Calculations on oxygen vacancy (V_O) in the vicinity of the Al2SiO5/GaN(0001) interface (4.0 Å into the amorphous Al2SiO5 from interface 1, the Ga face, (0001), of GaN against Al2SiO5, at a site bonded to 2 Al + 1 Si, Fermi level at the VBM of GaN, against O2 molecules) with r²SCAN (remark: one site in one model; a nearby site is lower; a lower state of another sort isn't counted; not checked against measurements) yield a formation energy (q = 0) of 6.18 eV.